DFT results

Crystal  System  Method  Remark  Result
amorphous HfO$_{2}$ with 6.7 OH/nm²  bis(cyclopentadienyl)dimethylhafnium adsorbed on a full inhibitor layer of bis(dimethylamino)dimethylsilane (bound by SiMe2(NMe2)2 + H* → SiC4H12N* + C2H7N; 1.7 per nm²), less one molecule per cell,, lateral cell area 1.19 nm², under 10 Pa of gas  transition-state theory on ωB97M-V//r²SCAN+rVV10  not checked against measurements; one patch of a glass that a learned potential made; with estimated vibrations  log10 of the equilibrium site occupancy (fraction of sites) by the intact molecule at 250 °C, neglecting reactions -2.2
clean (100) surface of TiN  tricarbonyl(cycloheptatriene)molybdenum adsorbed, lateral cell area 1.16 nm², under 10 Pa of gas  transition-state theory on optB88-vdW//r²SCAN+rVV10  not checked against measurements; the adsorbed molecule has a nearly broken bond  log10 of the equilibrium site occupancy (fraction of sites) by the intact molecule at 250 °C, neglecting reactions 0.0
methylated a-SiO$_{2}$ (SiOCH model) with 2.8 Si-CH$_{3}$ and 1.4 OH per nm²  C6H6 adsorbed, lateral cell area 1.45 nm², under 10 Pa of gas  transition-state theory on rev-vdW-DF2//r²SCAN+rVV10  not checked against measurements; one patch of a glass that a learned potential made; the slab may have a lower form  log10 of the equilibrium site occupancy (fraction of sites) by the intact molecule at 250 °C, neglecting reactions -6.6
bare W(110)  (cyclopentadienyl)tris(dimethylamido)hafnium adsorbed on a full inhibitor layer of acetylacetone (enol) (bound by Hacac → C5H7O2* + ½ H2; 2.7 per nm²), less one molecule per cell,, 1.48 nm² cell, gas at 10 Pa  transition-state theory on optB88-vdW//r²SCAN+rVV10  not checked against measurements; with estimated vibrations  log10 of the equilibrium site occupancy (fraction of sites) by the intact molecule at 250 °C, neglecting reactions -1.2
amorphous Si$_{3}$N$_{4}$ film surface with NH$_{2}$ and NH site densities of 4.3 and 4.3 nm⁻², respectively  tricarbonyl(trimethylenemethane)ruthenium adsorbed on a full inhibitor layer of dichlorodimethylsilane (bound by SiMe2Cl2 + H* → SiC2H6Cl* + HCl; 2.6 per nm²), lateral cell area 1.16 nm², under 10 Pa of gas  transition-state theory on HSE06-D3(BJ)//r²SCAN+rVV10  not checked against measurements; one patch of a glass that a learned potential made; the slab has a lower form; with estimated vibrations  log10 of the equilibrium site occupancy (fraction of sites) by the intact molecule at 250 °C, neglecting reactions -8.9
bare Ru(10-10)  H2 adsorbed, 0.92 nm² cell, gas at 10 Pa  transition-state theory on optB88-vdW//r²SCAN+rVV10  not checked against measurements; its electronic state is in doubt; r2SCAN+rVV10's magnetism here may be an artefact; the adsorbed molecule has a nearly broken bond  log10 of the equilibrium site occupancy (fraction of sites) by the intact molecule at 250 °C, neglecting reactions -4.8
amorphous Al$_{2}$O$_{3}$ with 7.2 OH/nm²  MoCl5 adsorbed on a full inhibitor layer of hexafluoroacetylacetone (enol) (bound by Hhfac + OH* → C5HO2F6* + H2O; 2.7 per nm²), less one molecule per cell,, lateral cell area 1.11 nm², under 10 Pa of gas  transition-state theory on HSE06-D3(BJ)//r²SCAN+rVV10  not checked against measurements; one patch of a glass that a learned potential made; the slab has a lower form; with estimated vibrations  log10 of the equilibrium site occupancy (fraction of sites) by the intact molecule at 400 °C, neglecting reactions -7.8
Mo (110), bare  Mo(CO)6 adsorbed on a full inhibitor layer of methanesulfonic acid (bound by MeSO3H → CH3SO3* + ½ H2; 5.9 per nm²), lateral cell area 1.54 nm², under 10 Pa of gas  transition-state theory on optB88-vdW//r²SCAN+rVV10  not checked against measurements; with estimated vibrations  log10 of the equilibrium site occupancy (fraction of sites) by the intact molecule at 250 °C, neglecting reactions -7.7
bare C54-phase TiSi$_{2}$(001)  trichloro(cyclopentadienyl)hafnium adsorbed, lateral cell area 1.57 nm², under 10 Pa of gas  transition-state theory on optB88-vdW//r²SCAN+rVV10  not checked against measurements; includes a rearrangement of the surface; the slab has a lower form  log10 of the equilibrium site occupancy (fraction of sites) by the intact molecule at 250 °C, neglecting reactions 0.0
Co (0001), bare  bis(ethylcyclopentadienyl)ruthenium adsorbed on a full inhibitor layer of (dimethylamino)trimethylsilane (bound by SiMe3(NMe2) → SiC5H14N* + ½ H2; 2.0 per nm²), lateral cell area 1.47 nm², under 10 Pa of gas  transition-state theory on optB88-vdW//r²SCAN+rVV10  not checked against measurements; with estimated vibrations  log10 of the equilibrium site occupancy (fraction of sites) by the intact molecule at 250 °C, neglecting reactions -4.6
hydroxylated monoclinic ZrO2(-111), with 4.5 bridging OH per nm²  bis(ethylcyclopentadienyl)ruthenium adsorbed on a full inhibitor layer of butanal (bound by butanal + H* → C4H9O*; 3.0 per nm²), less one molecule per cell,, 1.33 nm² cell, gas at 10 Pa  transition-state theory on ωB97M-V//r²SCAN+rVV10  not checked against measurements; with estimated vibrations  log10 of the equilibrium site occupancy (fraction of sites) by the intact molecule at 250 °C, neglecting reactions -2.5